Computed values

When a shorted capacitor of tetragonal (P4mm) PbTiO$_{3}$ (001) on SrO-ended SrRuO$_{3}$(001) and under Ir(001) (17 cation planes terminated by TiO$_{2}$, cubic perovskite SrRuO$_{3}$ and fcc Ir electrodes strained to the film, abrupt, single domain, P pointing away from the top electrode, planes numbered from the top electrode) is calculated with r²SCAN+rVV10 (remark: not checked against measurements), the DOS(E$_{F}$) of cation plane 13 is 0.30 per eV per cation, the DOS(E$_{F}$) of cation plane 14 is 0.0046 per eV per cation, the DOS(E$_{F}$) of cation plane 15 is 0.50 per eV per cation, the DOS(E$_{F}$) of cation plane 16 is 0.0056 per eV per cation and the DOS(E$_{F}$) of cation plane 17 is 0.36 per eV per cation.
We ran r²SCAN+rVV10 on a short-circuited IrAl/PbZr$_{0.5}$Ti$_{0.5}$O$_{3}$/IrAl (001) heterostructure with Ir-terminated IrAl and with PbZr$_{0.5}$Ti$_{0.5}$O$_{3}$ in the tetragonal P4mm phase (16 cation planes thick, ending in (Zr,Ti)O2 below and PbO above, ordered alloy, CsCl-type IrAl strained to fit the film, abrupt single-domain model, polarized away from the top interface, planes counted from the interface that the polarization points away from) (remark: not checked against measurements; the electrode is strained by up to 5.7%) and found that its DOS(E$_{F}$) of cation plane 13 is 0.0032 per eV per cation, its DOS(E$_{F}$) of cation plane 14 is 0.085 per eV per cation, its DOS(E$_{F}$) of cation plane 15 is 0.021 per eV per cation and its DOS(E$_{F}$) of cation plane 16 is 0.18 per eV per cation.